With DFT (PBE), we obtain for the (110) surface of NaI (Fm-3m) (11.3 Å film) an electron affinity of 2.50 eV. In the lab, NaI (Fm-3m) shows an electron affinity of 1.5 eV.
With DFT (PBEsol), we obtain for MgZn4S5 (Imm2) a polycrystalline shear wave velocity of 2.827 km/s and an elastic Debye temperature θ$_D$ of 348.2 K.
With DFT (PBE), we obtain for a neutral Ta monovacancy in cubic KTaO$_3$ (No. 221) (35 atoms per supercell) a total magnetization of the cell of 5 Bohr magnetons and a largest local spin magnetic moment μ$_{spin}$ of 0.401 Bohr magnetons.
Calculations on trigonal ordered Mg$_{0.5}$Cd$_{0.5}$S (No. 156) with DFT (r2SCAN) yield a unit cell dimension a of 4.093 angstrom and a c of 6.627 angstrom.
Calculations on a neutral Zr monovacancy in orthorhombic ZrP$_2$ (No. 62) (24 atoms per supercell) with DFT (PBEsol) yield a N(E) within ~0.4 eV of E$_F$ of 0.270 states/eV per atom.
Calculations on orthorhombic Ag$_3$Sn with DFT-LDA yield a N(E) within ~0.2 eV of E$_F$ of 0.260 states/eV per atom.
With DFT (r2SCAN), we obtain for a neutral Na monovacancy in monoclinic Na$_2$LiRh$_3$O$_6$ (No. 12) (36 atoms per supercell) a total magnetization of the cell of 1 Bohr magnetons and a largest local spin magnetic moment μ$_{spin}$ of 0.084 Bohr magnetons.
With DFT (r2SCAN), we obtain for hcp Ag (P63/mmc) a N(E) within ~0.4 eV of E$_F$ of 0.273 states/eV per atom.
Calculations on orthorhombic Li$_2$Ag$_2$Sn$_2$Sb$_3$As (No. 42) with DFT (PBE) yield a N(E) within ~0.4 eV of E$_F$ of 0.216 states/eV per atom and a mixing enthalpy with respect to P$\bar{4}$m2 LiAgSnSb$_2$ and P$\bar{4}$m2 LiAgSnAs$_2$ of 4.051 meV per atom.
With RPBE, we obtain for the (11$\bar{2}$0) face of rhombohedral In$_5$NP$_2$As$_2$ (No. 160) (thickness t = 4.2 Å) an electron affinity of 3.36 eV.
With DFT (PBEsol), we obtain for the (101) face of tetragonal SrNi$_2$As$_2$ (No. 139) (thickness t = 7.6 Å) an average nearest-neighbor distance of 2.432 angstrom, a film thickness (nucleus to nucleus) of 6.737 angstrom and a minimum atomic pair distance r$_{min}$ of 2.285 angstrom.
With MACE-MPA-0 (machine-learned potential), we obtain for neutral Ti on the Hf site (8-fold site) in tetragonal ordered Hf$_{0.75}$Ti$_{0.25}$O$_2$ (No. 121) (24-atom host supercell, chemical potentials taken from the elemental phases) a ΔE$_f$ of 2.79 eV.